Within r²SCAN, the (010) surface of Fe5As (Cmmm) (17.8 Å film) (remark: doubtful) is found to have a work function of 4.7 eV. The (1 1 0) surface plane of tetragonal ordered SrMg0.5Zn0.5 (P4/mmm, #123) (13.7 Å film) was studied in r²SCAN, where its work function equals 2.7 eV. Within r²SCAN, the (1 0 0) surface plane of monoclinic Ag4Au3Mg2 (C2/m, #12) (8.7 Å film) is found to have a work function of 4.0 eV. Within HISS, the (1 1 0) surface plane of half-Heusler NiSbTi (10.4 Å film) is found to have a work function of 4.6 eV. Within TM, the (11-20) surface plane of rhombohedral Hf3RhS6 (R-3, #148) (12.1 Å film) is found to have a work function of 5.0 eV. Within MS-PBEl, a sheet of TiSTe (R-3m) (1 layer) (remark: doubtful) is found to have a work function of 4.5 eV. The (11-20) surface of Rh3Zn2Sb (P-3m1) (8.7 Å film) was studied in HSE06, where its work function equals 4.8 eV. The (1 0 0) surface plane of tetragonal AgGa2Sc2 (P4/mbm, #127) (13.4 Å film) was studied in r²SCAN, where its work function equals 3.7 eV. Within r²SCAN+SOC, the (0 1 0) surface plane of orthorhombic BaGe2Ru2 (Fddd, #70) (13.1 Å film) is found to have a work function of 3.8 eV. The (11-20) surface plane of hexagonal AsLa2Pd2Si (P-6m2, #187) (10.7 Å film) was studied in r²SCAN+SOC, where its work function equals 3.7 eV. The (0001) surface plane of hexagonal Ni3Rh (P6_3/mmc, #194) (8.2 Å film) was studied in PBEsol, where its work function equals 5.2 eV. The (1 1 0) surface plane of cubic InLaMgZn (F-43m, #216) (7.7 Å film) was studied in r²SCAN+SOC (remark: doubtful), where its work function equals 3.7 eV. Within vdW-DF3-opt1, a slab model of the (110) surface of YZn2Zr (about 7 Å thick (on the ordered crystal's own axes)) is found to have a work function of 3.8 eV. The (1 1 0) surface plane of cubic PSr2 (Fd-3m, #227) (11.0 Å film) was studied in HSE06, where its work function equals 2.7 eV. Within r²SCAN, the (0 1 0) surface plane of monoclinic AgAlSr2 (P2_1/m, #11) (4.7 Å film) is found to have a work function of 2.7 eV. Within HSE12, a slab model of the (001) surface of CaIn2Ir4Sn4 (about 14 Å thick (on the ordered crystal's own axes), with Ge for the outermost Sn) is found to have a work function of 5.0 eV. Within vdW-DF3-opt1, the (10-10) surface of Hf3Co2Zn3 (P-62m) (17.4 Å film) is found to have a work function of 4.1 eV. Within r²SCAN+rVV10, the (1 0 0) surface plane of tetragonal AsNi5Zn2 (I4/mmm, #139) (3.6 Å film) is found to have a work function of 4.8 eV. The (1 0 1) surface plane of tetragonal Ga3Nb5 (I4/mcm, #140) (11.3 Å film) was studied in HSE06, where its work function equals 4.0 eV. The (1 0 0) surface plane of tetragonal N5Nb4 (I4/m, #87) (6.8 Å film) was studied in HSE06, where its work function equals 2.8 eV. Within HSE06, the (010) surface of Ba3Al2GeSi (Imm2) (12.5 Å film) is found to have a work function of 3.1 eV. The (100) surface of VMo4 (C2/m) (12.6 Å film) was studied in HSE06, where its work function equals 4.1 eV. A slab model of the (100) surface of AgRh2Sn2 (about 11 Å thick (on the ordered crystal's own axes), with Co for the outermost Rh) was studied in HSE06 (remark: doubtful), where its work function equals 4.5 eV. The (1 0 0) surface plane of tetragonal CuGaPt2 (I4/mmm, #139) (6.0 Å film) was studied in r²SCAN, where its work function equals 4.9 eV.